Calculated properties

According to r2SCAN+U and HSE06, MnSc2O4 [Fd-3m] has a high-frequency relative permittivity of 3.83, an ionic permittivity of 10.9, an optical refractive index of 1.96, an optical anisotropy Δn of 0.000, a below-bandgap Fresnel reflectance of 0.105 and an αel of 10.0 Å³ per formula unit.
At the HSE06 level, beta-KSiH₃ shows a high-frequency relative permittivity of 3.53, an optical refractive index of 1.88, an optical anisotropy Δn of 0.103, a below-bandgap Fresnel reflectance of 0.093 and an αel of 8.74 Å³ per formula unit.
According to HSE06, Pb3Zr2TiO9 [P3m1] has a high-frequency relative permittivity of 5.48, an optical refractive index of 2.34, an optical anisotropy Δn of 0.069, a below-bandgap Fresnel reflectance of 0.161 and an αel of 29.9 Å³ per formula unit.
At the r2SCAN level, Zn₂Hg₂OF₆ [Fd-3m] shows a high-frequency relative permittivity of 3.43, an ionic permittivity of 7.07, an optical refractive index of 1.85, an optical anisotropy Δn of 0.000, a below-bandgap Fresnel reflectance of 0.089 and an αel of 15.1 Å³ per formula unit.
According to HSE06, KSb(PO4)2 [R-3] has a high-frequency relative permittivity of 2.55, an optical refractive index of 1.60, an optical anisotropy Δn of 0.025, a below-bandgap Fresnel reflectance of 0.053 and an αel of 13.7 Å³ per formula unit.
According to r2SCAN+U and HSE06, ZnMnSnO4 [P4122] has a high-frequency relative permittivity of 3.82, an ionic permittivity of 6.77, an optical refractive index of 1.96, an optical anisotropy Δn of 0.002, a below-bandgap Fresnel reflectance of 0.105 and an αel of 9.82 Å³ per formula unit.
At the r2SCAN level, TaO₅P [Pnma] (remark: has imaginary modes) shows a high-frequency relative permittivity of 3.41, an optical refractive index of 1.85, an optical anisotropy Δn of 0.083, a below-bandgap Fresnel reflectance of 0.089, an αel of 10.9 Å³ per formula unit and a wavenumber of the highest-lying longitudinal polar phonon of 1251 cm^-1.
According to r2SCAN and HSE06, silver platinum fluoride (Ag₂PtF₈) [C2/m] has a high-frequency relative permittivity of 3.42, an ionic permittivity of 3.34, an optical refractive index of 1.85, an optical anisotropy Δn of 0.352, a below-bandgap Fresnel reflectance of 0.089 and an αel of 16.1 Å³ per formula unit.
At the r2SCAN and r2SCAN+rVV10 level, cesium neodymium sulfide (CsNdS₂) [P6₃/mmc] shows a high-frequency relative permittivity of 4.68, an ionic permittivity of 7.43, an optical refractive index of 2.16, an optical anisotropy Δn of 0.163, a below-bandgap Fresnel reflectance of 0.135 and an αel of 16.2 Å³ per formula unit.
According to r2SCAN and r2SCAN+rVV10, As₂Se₃ [Pnma] has a high-frequency relative permittivity of 14.3, an ionic permittivity of 75.0, an optical refractive index of 3.79, an optical anisotropy Δn of 1.478, a below-bandgap Fresnel reflectance of 0.339 and an αel of 24.3 Å³ per formula unit. As measured, As2Se3 (amorphous, vitreous) has a refractive index of 2.77 (at 8000 nm, interference fringes). As measured, As2Se3 (phase not stated) has an electronic permittivity of 10.5 (along a, 300 K).
According to HSE06, Mg₂Te₃O₈ [C2/c] has a high-frequency relative permittivity of 3.56, an optical refractive index of 1.89, an optical anisotropy Δn of 0.244, a below-bandgap Fresnel reflectance of 0.094 and an αel of 20.9 Å³ per formula unit.
At the HSE06 level, rubidium chromium chloride (RbCrCl₃) [C2/c] shows a high-frequency relative permittivity of 2.87, an optical refractive index of 1.69, an optical anisotropy Δn of 0.084, a below-bandgap Fresnel reflectance of 0.066 and an αel of 11.9 Å³ per formula unit.